PW6B95-D3(BJ)//ωB97X-D3(BJ) gives the gas-phase protolysis NbH3Cp2 + N2H4 → NbH2(NH2NH)Cp2 + H2 (remark: the same calculation in ωB97M-V missed its lab check on transition metals' reaction enthalpies) a 298 K reaction enthalpy of 28.7 kJ mol⁻¹. r²SCAN predicts that the yttrium-yttrium pair (Y$_\text{Zr}$–Y$_\text{Zr}$) in ZrHfO$_{4}$ [Pc] (0 charge state, polar o-phase, Hf and Zr ordered on alternate (001) planes) (remark: such values missed their lab check) has an initial-state O 1s core-level binding energy shift relative to the pristine crystal for an atom 1.1 Å from the defect center of -0.88 eV, an initial-state O 1s core-level binding energy shift relative to the pristine crystal for an atom 1.9 Å from the defect center of 0.12 eV, an initial-state O 1s core-level binding energy shift relative to the pristine crystal for an atom 2.4 Å from the defect center of -0.46 eV, an initial-state O 1s ΔBE referenced to the defect-free host (1 atom, distance to defect center 2.8 Å, algebraic minimum over 2 nonequivalent sites at that distance) of -0.31 eV, an initial-state O 1s core-level binding energy shift relative to the pristine crystal for an atom 2.8 Å from the defect center (higher value of 2 inequivalent site types at that distance) of -0.20 eV and an initial-state O 1s core-level binding energy shift relative to the pristine crystal for an atom 3.0 Å from the defect center of 2.95 eV. r²SCAN predicts that 3C-SiC (F-43m) with Mn on 3.12% of the C sites (1.5×10²¹ cm⁻³) (periodic array of neutral dopants, at the undoped r2SCAN lattice, site symmetry m, no spin-orbit coupling) (remark: not checked against measurements; another form is close in energy, and other methods may prefer it) has a shift due to doping of the lowest-lying minority-spin state of the split conduction band minimum (CBM) of -0.738 eV, a spectral weight of the lowest level of the split conduction band edge (minority spin) of 10 %, a change in energy with doping of the next-to-lowest level split from the bottom of the conduction band, for minority spin of -0.385 eV, a spectral weight of the second-lowest-energy component of the split conduction band minimum in the minority-spin channel of 14 %, a doping-induced energy shift of the 3rd-lowest sublevel of the split conduction band edge, minority spin of 0.013 eV and a percentage spectral weight of the third-lowest split CBM level, minority-spin channel of 29 %. RPBE//rev-vdW-DF2 gives the reaction Mo(cyclo[CCHCHCHCH])(Cp)* → Mo(Cp)* + cyclo[CCHCHCHCH]* on Si-terminated hexagonal MoSi2(10-11) (remark: the saddle has no imaginary mode on a rigid slab) a reaction barrier measured from the adsorbed reactant of 0.27 eV. HSE06 predicts that the aluminum-molybdenum pair (Al$_\text{In}$–Mo$_\text{In}$) in c-In$_{2}$O$_{3}$ (lowest-energy configuration for each charge state) (remark: the supercell may bias an open shell's anisotropy; not checked against measurements) has a (dE_f/dε_∥)_min over orientations, (001) biaxial strain, tension positive, q = +1, E$_{F}$ = E$_{VBM}$ of 162 meV/%, an upper bound over defect orientations of the formation energy change per unit tensile biaxial strain in the (001) plane, charge +1, Fermi level at VBM of 185 meV/%, a rate of change of the formation energy with uniaxial-stress tensile strain along [110], q = +1, Fermi energy at the valence band edge, lowest value over orientations of 41 meV/% and a strain coefficient of the formation energy (tension positive) for uniaxial loading along [110] with free lateral relaxation, most positive over orientations, charge +1, Fermi level at E$_{V}$ of 82 meV/%. HISS predicts that a vacancy of Zn in ZnTe [F-43m] (net spin 0 μB at charge 0 and 1 μB at charge -1) (remark: the spin is unsure) has a mass-weighted displacement ΔQ between charge states 0 and -1 of 14.82 amu^½ Å and a largest single-atom relaxation between charge states 0 and -1 of 0.81 Å. PBEsol with a finer k-mesh on r2SCAN+rVV10 geometries gives a zero-bias MIM junction of FE ZrO$_{2}$(001) (Pca2_1) with Ir(110) on both sides (8 cation planes thick, fcc Ir strained to fit the film, abrupt single-domain model, polarization counted from cubic fluorite, polarized from bottom to top, with one O moved from the film's outermost layer into the electrode at the bottom interface, one per 80 Å², neutral cell) (remark: the same calculation in r2SCAN+rVV10 missed its lab check) an energy cost of moving the O atom from the film into the electrode of 4.47 eV. RPBE//rev-vdW-DF2 predicts that Co(CO)$_{4}$ adsorbed on the Cl-precovered (6.8 nm⁻²), Co/Si-terminated CoSi(100) surface (surface cell area 1.17 nm²) (remark: the same calculation in rev-vdW-DF2 missed its lab check on clean surfaces; the surface itself rearranges; the layer rearranges into a higher form than its reference, and a lower one may exist; a pose with a barely broken bond is lower; an adsorbed state may be short-lived; it may split as it lands) has a surface binding energy of the adsorbate, E$_{b}$ (negative if bound) of 1.12 eV. r²SCAN predicts that vanadium replacing tungsten in monoclinic WO$_{3}$ [P2$_{1}$/c] (remark: this charge state isn't settled) has a Bader charge of the V atom in charge state +3 of 2.33 e, a Bader charge of the V atom in charge state +2 of 2.34 e and a Bader charge of the V atom in charge state -1 of 2.38 e. r2SCAN with semicore states predicts that an O atom (bonded to 3 Ga at 1.83 to 1.89 Å) in non-crystalline Ga$_{2}$O$_{3}$ (defect-free, melt-quenched sample 8) (remark: such values missed their lab check; a learned potential made the glass) has a C_Q (e²qQ/h) of ¹⁷O of 4.59 MHz. r2SCAN on HSE06 geometries gives antimony replacing nitrogen (Sb$_\text{N}$) in w-AlN (charge +3, spin 3/2, about C3v symmetry, nucleus: Sb with 4 Al at 2.54 to 2.55 Å, part of the defect and with the most spin) (remark: the ground state is unsure; the isotropic part lacks core polarization; in a test radical the isotropic part was over 25% off the all-electron value) an isotropic part of the ¹²¹Sb hyperfine tensor of -175 MHz and a b(¹²¹Sb) (hyperfine convention A∥ = a + 2b) of -9.07 MHz. HSE06-D3(BJ)//r2SCAN+rVV10 gives the ligand transfer F* + BCl3 → Cl* + BFCl2, which hands Cl to a top Ga atom (originally bonded to 5 F; already with 2 Cl in place of as many F) on five-coordinate site of GaF$_{3}$(01-12) (2.01 nm² surface cell) (remark: not checked against measurements) an adsorption energy before reaction (negative if bound) of -1.11 eV.